Relaxed structures from a DFT study of an O vacancy near the interface of SiO2 on relaxed Si0.5Ge0.5(001)

They can include metastable forms and reference structures, such as a clean host or a free molecule. Learned potentials proposed many of the starting structures, and made any amorphous part.

A reaction's end (Ge47H6O71Si89), relaxed in HSE06:
213
Lattice="11.1006 0 0 0 11.1006 0 0.0499 0.6202 30.3851" pbc="T T T"
O 10.444 5.55 0.148
O 10.966 0.357 0.357
O 5.382 9.187 0.42
Ge 6.66 1.152 0.527
Ge 1.7 7.319 0.513
O 3.553 10.963 0.454
Si 4.714 4.798 0.731
Si 0.973 1.476 0.793
Si 6.629 6.312 0.776
Si 9.947 10.27 0.838
Si 9.524 4.458 0.918
Si 5.86 8.313 1.726
Si 2.726 0.332 1.822
Ge 5.648 2.928 1.921
Si 2.869 5.741 1.909
Ge 0.126 8.564 1.955
Si 8.244 0.158 2.063
Ge 10.99 3.041 2.109
Si 8.21 5.651 2.348
Ge 4.25 7.19 3.249
Ge 4.143 1.592 3.298
Si 1.473 4.377 3.323
Si 6.995 9.738 3.317
Si 1.556 9.905 3.311
Ge 9.75 7.175 3.373
Ge 9.615 1.572 3.466
Si 6.952 4.159 3.561
Ge 0.056 0.123 4.705
Si 2.804 2.988 4.721
Ge 0.052 5.711 4.734
Ge 5.53 5.674 4.747
Si 2.877 8.539 4.712
Ge 5.547 11.177 4.652
Si 8.386 8.521 4.783
Si 8.344 2.915 4.937
Ge 1.454 1.555 6.108
Ge 1.485 7.122 6.104
Ge 7.017 7.065 6.122
Si 4.182 9.877 6.132
Si 9.749 9.88 6.142
Ge 6.952 1.449 6.164
Si 4.132 4.329 6.151
Si 9.754 4.34 6.168
Ge 5.566 2.942 7.514
Ge 0.06 2.962 7.527
Si 2.787 5.687 7.524
Si 8.371 5.673 7.537
Ge 0.061 8.515 7.522
Ge 5.605 8.512 7.5
Si 2.812 11.232 7.507
Si 8.369 11.197 7.536
Ge 4.159 1.537 8.92
Ge 9.732 1.533 8.899
Si 1.452 4.321 8.919
Si 7.009 4.292 8.905
Ge 4.178 7.093 8.886
Ge 9.731 7.091 8.915
Si 1.471 9.872 8.919
Si 7.011 9.852 8.913
Si 8.378 2.934 10.287
Si 2.814 2.968 10.295
Ge 0.031 5.654 10.308
Ge 5.584 5.668 10.274
Si 2.832 8.494 10.294
Si 8.347 8.495 10.288
Ge 0.054 11.232 10.307
Ge 5.607 11.226 10.299
Si 9.708 9.853 11.644
Ge 7.032 1.544 11.71
Ge 1.475 1.57 11.706
Si 4.174 4.319 11.674
Si 9.714 4.286 11.688
Ge 1.483 7.049 11.686
Ge 6.987 7.081 11.684
Si 4.201 9.853 11.672
Si 8.335 5.64 13.042
Ge 11.102 8.463 12.984
Si 2.874 11.237 13.035
Ge 0.05 2.983 13.112
Ge 5.615 3.016 13.06
Si 2.83 5.625 13.115
Ge 5.567 8.481 13.102
Si 8.389 11.19 13.078
Si 1.427 9.852 14.268
Ge 4.279 1.548 14.436
Ge 9.745 6.987 14.395
Ge 9.731 1.539 14.464
Si 6.957 4.4 14.513
Ge 4.14 7.067 14.529
Si 7.054 9.791 14.456
Si 1.479 4.293 14.559
Si 2.649 8.5 15.742
Si 8.336 2.98 15.782
Si 8.412 8.383 15.802
Ge 0.108 11.184 15.753
Ge 5.729 11.205 15.829
Si 2.827 2.833 15.888
Ge 0.092 5.737 15.933
Ge 5.6 5.796 16.034
Si 10.205 9.392 16.942
Ge 3.756 10.238 16.884
Si 2.012 0.823 16.975
Si 0.846 7.748 17.089
Si 7.113 1.549 17.175
Si 4.176 4.237 17.254
Ge 9.746 4.258 17.264
Si 7.179 7.151 17.429
H 7.256 4.058 17.801
H 6.694 4.566 17.845
H 10.644 3.225 17.963
O 8.334 0.935 18.113
O 3.189 5.07 18.324
H 3.952 9.844 18.342
Si 5.433 2.605 18.442
O 6.476 8.32 18.384
O 9.809 9.867 18.474
O 1.781 0.742 18.63
O 1.037 7.642 18.739
O 4.264 1.523 18.829
Si 8.598 5.725 18.84
Si 8.913 10.994 19.202
O 0.762 5.19 19.482
O 9.745 6.701 19.497
Si 2.823 1.563 19.559
O 2.164 3.019 19.592
Si 2.257 4.602 19.57
Si 0.236 6.694 19.781
Si 6.586 9.048 19.821
O 6.072 3.062 19.869
O 7.608 10.287 19.851
O 7.889 4.962 20.12
O 9.839 0.651 20.312
O 5.129 9.582 20.314
Si 6.591 4.264 20.798
O 5.423 5.373 20.884
O 7.084 7.951 20.914
O 2.841 5.055 20.996
O 3.077 1.082 21.062
O 3.82 7.444 21.083
O 0.55 7.112 21.305
Si 4.069 5.92 21.544
Si 4.3 8.912 21.543
Si 10.383 11.384 21.8
O 3.027 9.767 22.001
O 9.839 9.888 22.034
O 0.878 11.356 22.066
O 6.874 3.583 22.232
Si 2.48 11.273 22.24
Si 6.793 7.947 22.505
O 5.376 8.707 22.755
O 9.753 1.286 22.884
Si 0.453 6.881 22.896
O 6.775 6.435 23.041
O 4.091 5.794 23.153
O 10.937 5.439 23.27
O 7.939 8.681 23.323
Si 9.475 9.095 23.378
O 1.877 7.058 23.626
O 10.534 7.922 23.556
O 3.031 0.657 23.68
Si 6.494 3.075 23.721
O 5.107 2.257 23.818
O 7.6 2.011 24.207
Si 9.206 1.968 24.232
O 9.746 3.459 24.265
Si 3.131 6.342 24.339
Si 10.042 4.992 24.537
Si 7.082 5.899 24.539
Si 4.021 1.442 24.698
O 6.469 4.403 24.664
O 8.679 5.837 24.701
O 9.546 10 24.671
O 2.703 5.089 25.243
O 3.892 7.413 25.272
O 3.134 2.525 25.487
O 9.689 1.248 25.597
O 6.456 6.957 25.599
O 4.696 11.568 25.82
O 10.853 5.157 25.914
Si 10.094 10.82 25.9
O 0.601 10.661 26.011
Si 3.147 3.928 26.261
Si 5.128 7.589 26.303
O 5.215 9.153 26.718
O 4.574 4.225 26.949
Si 4.482 10.557 27.086
O 9.441 10.229 27.256
O 2.887 10.338 27.26
Si 1.408 10.927 27.39
O 2.128 3.862 27.484
Si 10.597 5.064 27.496
O 1.327 1.401 27.667
O 4.908 6.731 27.657
O 9.1 5.577 27.846
O 10.784 3.538 28.043
Si 5.131 5.189 28.114
O 0.574 6.048 28.209
Si 1.151 2.872 28.269
O 6.682 4.762 28.262
O 4.999 11.13 28.531
Si 10.158 9.694 28.601
O 0.617 10.17 28.581
O 10.219 8.102 28.769
Si 7.962 5.421 28.979
Si 0.173 7.044 29.422
O 4.404 5.017 29.548
H 7.442 2.294 29.682
O 7.443 6.813 29.67
O 1.556 2.833 29.824
O 9.342 10.313 29.841
O 8.568 4.456 30.15
Si 5.057 11.254 30.172
H 2.781 8.935 30.37

A reaction's end (Ge47H6O71Si89), relaxed in HSE06:
213
Lattice="11.1006 0 0 0 11.1006 0 0.0499 0.6202 30.3851" pbc="T T T"
O 10.397 5.557 0.134
O 10.924 0.368 0.348
O 5.347 9.182 0.443
Ge 6.63 1.159 0.534
Ge 1.657 7.318 0.479
O 3.523 10.965 0.463
Si 4.679 4.776 0.727
Si 6.593 6.294 0.75
Si 0.94 1.473 0.805
Si 9.911 10.276 0.833
Si 9.496 4.457 0.916
Si 5.842 8.298 1.729
Si 2.695 0.335 1.828
Ge 5.625 2.933 1.933
Si 2.836 5.749 1.884
Ge 0.102 8.573 1.936
Si 8.219 0.172 2.062
Ge 10.966 3.052 2.109
Si 8.179 5.66 2.333
Ge 4.219 7.192 3.234
Ge 4.113 1.603 3.296
Si 1.448 4.396 3.311
Si 6.971 9.749 3.307
Si 1.528 9.91 3.304
Ge 9.719 7.192 3.353
Ge 9.586 1.589 3.463
Si 6.928 4.176 3.559
Ge 5.526 0.094 4.64
Ge 0.035 0.145 4.692
Si 2.782 3.016 4.708
Ge 0.027 5.736 4.716
Ge 5.506 5.695 4.736
Si 2.857 8.554 4.7
Si 8.369 8.548 4.766
Si 8.324 2.94 4.932
Ge 1.43 1.587 6.088
Si 4.108 4.358 6.139
Ge 1.457 7.148 6.089
Ge 6.992 7.103 6.097
Si 4.159 9.904 6.116
Si 9.726 9.911 6.126
Ge 6.925 1.476 6.151
Si 9.732 4.374 6.155
Si 2.794 0.171 7.483
Ge 0.045 3.001 7.507
Ge 5.547 2.979 7.498
Si 2.766 5.722 7.508
Si 8.35 5.725 7.509
Ge 5.589 8.549 7.481
Ge 0.041 8.554 7.504
Si 8.351 11.234 7.518
Ge 4.135 1.58 8.901
Ge 9.713 1.58 8.874
Si 1.434 4.361 8.904
Si 6.985 4.357 8.869
Ge 4.154 7.139 8.861
Ge 9.709 7.138 8.897
Si 1.449 9.92 8.89
Si 6.992 9.893 8.893
Si 8.372 3.021 10.233
Si 2.797 3.014 10.283
Ge 0.021 5.71 10.284
Ge 5.556 5.719 10.252
Si 2.811 8.549 10.26
Si 8.331 8.547 10.272
Ge 0.043 11.286 10.28
Ge 5.593 11.277 10.271
Ge 7.014 1.651 11.627
Si 4.173 9.909 11.636
Si 9.699 9.916 11.616
Ge 1.454 1.622 11.695
Si 9.709 4.346 11.665
Si 4.143 4.381 11.663
Ge 1.469 7.11 11.659
Ge 6.962 7.132 11.657
Ge 5.604 3.079 13.023
Si 8.323 5.701 13.008
Ge 11.094 8.521 12.962
Si 2.86 11.289 13.018
Si 8.395 11.343 12.973
Ge 0.047 3.055 13.104
Si 2.797 5.692 13.108
Ge 5.533 8.54 13.059
Si 1.421 9.901 14.258
Si 7.011 9.988 14.27
Ge 4.258 1.63 14.404
Ge 9.707 7.063 14.369
Ge 9.723 1.624 14.454
Si 6.96 4.447 14.474
Ge 4.121 7.12 14.517
Si 1.443 4.375 14.584
Si 8.4 8.674 15.565
Ge 0.13 11.279 15.728
Si 8.309 3.041 15.794
Si 2.613 8.533 15.751
Ge 5.716 11.283 15.766
Si 2.852 2.927 15.889
Ge 5.624 5.842 15.974
Ge 11.084 5.772 15.974
Ge 3.768 10.282 16.838
Si 10.196 9.482 16.865
Si 2.049 0.895 16.951
Si 7.206 7.378 17.043
Si 0.769 7.783 17.082
Si 7.118 1.572 17.15
Si 4.256 4.304 17.262
H 8.416 6.545 17.323
Ge 9.705 4.222 17.361
H 10.698 3.15 17.853
O 8.31 0.942 18.116
O 3.27 5.124 18.337
H 4.018 9.918 18.298
Si 5.5 2.651 18.424
O 6.68 8.224 18.358
O 9.795 9.884 18.411
O 1.843 0.766 18.605
O 0.884 7.69 18.741
O 4.326 1.595 18.865
H 7.322 5.854 18.903
Si 8.916 10.992 19.185
Si 8.661 5.35 19.273
O 2.193 3.044 19.549
O 0.863 5.23 19.514
Si 2.863 1.594 19.552
Si 2.347 4.623 19.577
O 9.722 6.533 19.666
O 6.269 3.088 19.78
Si 0.228 6.685 19.826
Si 6.694 8.95 19.799
O 7.65 10.242 19.855
O 5.203 9.445 20.232
O 9.861 0.62 20.3
O 8.236 4.555 20.648
O 7.18 7.893 20.941
Si 6.71 4.082 20.958
O 2.993 4.981 21.001
O 5.601 5.266 20.979
O 3.077 1.093 21.056
O 3.958 7.351 21.139
O 0.592 7.134 21.332
Si 4.393 8.858 21.513
Si 4.22 5.823 21.589
Si 10.402 11.345 21.788
O 3.111 9.738 21.914
O 9.837 9.858 22.038
O 0.903 11.276 22.037
Si 2.51 11.22 22.202
O 6.724 3.278 22.333
Si 6.863 7.911 22.529
O 5.472 8.735 22.736
O 9.779 1.256 22.872
Si 0.51 6.884 22.922
O 6.768 6.409 23.098
O 4.165 5.682 23.196
O 10.95 5.461 23.286
O 8.025 8.585 23.375
Si 9.536 9.083 23.409
O 1.956 6.989 23.613
O 10.659 7.972 23.615
O 3.034 0.578 23.663
Si 6.497 2.941 23.881
O 5.109 2.16 24.036
Si 9.253 1.938 24.233
O 9.7 3.461 24.173
O 7.644 1.907 24.344
Si 3.182 6.254 24.347
Si 10.043 4.968 24.526
Si 7.103 5.856 24.584
O 6.537 4.34 24.715
O 8.704 5.841 24.722
O 9.57 10.034 24.674
Si 3.95 1.329 24.771
O 2.727 5.006 25.247
O 3.925 7.341 25.277
O 3.03 2.414 25.528
O 9.849 1.274 25.584
O 6.475 6.888 25.669
O 10.844 5.051 25.917
Si 10.147 10.825 25.913
O 4.587 11.429 25.879
O 0.64 10.589 26.073
Si 3.113 3.834 26.274
Si 5.126 7.502 26.349
O 5.193 9.054 26.811
O 4.549 4.086 26.972
Si 4.445 10.452 27.17
O 9.436 10.27 27.258
O 2.862 10.22 27.413
O 2.084 3.83 27.49
Si 10.566 5.001 27.499
Si 1.403 10.867 27.477
O 1.338 1.347 27.728
O 4.858 6.609 27.668
O 9.062 5.51 27.832
O 10.758 3.484 28.074
Si 5.097 5.072 28.126
O 0.52 6.02 28.197
Si 1.132 2.831 28.296
O 6.656 4.676 28.276
Si 10.103 9.687 28.61
O 5 11.099 28.564
O 10.157 8.088 28.734
O 0.565 10.146 28.654
Si 7.929 5.369 28.973
Si 0.119 7.036 29.393
O 4.374 4.919 29.564
O 7.402 6.77 29.641
H 7.396 2.288 29.674
O 1.547 2.831 29.847
O 9.283 10.298 29.852
O 8.545 4.431 30.16
Si 5.034 11.251 30.2
H 2.741 8.928 30.332
